DFT results

largely disordered LaW gate electrode on Al2O3, with 7 interfacial O atoms per nm²
functional: r²SCAN with HSE06 band edges
remark: a learned potential made the glass; doubtful
p-SBH: 5.334 eV

film of Mg0.7Ba0.3O on GaN
functional: r²SCAN with hybrid band edges
remark: a learned potential made the glass
valence band lineup (semiconductor measured from the insulator): 0.44 eV

film of Hf0.6Be0.4O1.6 on GaN
functional: r²SCAN with hybrid band edges
remark: a learned potential made the glass
valence band lineup (semiconductor measured from the insulator): 1.212 eV

Al3Ta gate electrode on Al2O3
functional: r²SCAN with HSE06 band edges
remark: a learned potential made the glass; doubtful
p-SBH: 4.687 eV

crystalline TiWC2 gate electrode on HfO2, with 7 interfacial O atoms per nm²
functional: r²SCAN with HSE06 band edges
remark: a learned potential made the glass; doubtful
p-SBH: 3.946 eV

film of Tb2O3 on 4H-SiC
functional: r²SCAN with hybrid band edges
remark: a learned potential made the glass; 4f levels left out
valence band lineup (semiconductor measured from the insulator): 2.427 eV

P42/mnm IrO2(100) on Fm-3m PoO2(110)
functional: r²SCAN+rVV10 with HSE06 band edges
remark: this method failed a lab check: a barrier's change between two metals on one substrate
p-SBH: 1.85 eV

film of Sc0.8Ta0.2O1.7 on GaN
functional: r²SCAN with hybrid band edges
remark: a learned potential made the glass
valence band lineup (semiconductor measured from the insulator): 0.957 eV

film of Ta2Zr2O9 on GaN
functional: r²SCAN with hybrid band edges
remark: a learned potential made the glass
valence band lineup (semiconductor measured from the insulator): 1.02 eV

AlTi gate electrode on HfO2
functional: r²SCAN with HSE06 band edges
remark: a learned potential made the glass; doubtful
p-SBH: 4.267 eV

Zr3Si gate electrode on Al2O3
functional: r²SCAN with HSE06 band edges
remark: a learned potential made the glass; doubtful
p-SBH: 4.763 eV

Os3Ta gate electrode on HfO2
functional: r²SCAN with HSE06 band edges
remark: a learned potential made the glass; doubtful
p-SBH: 3.742 eV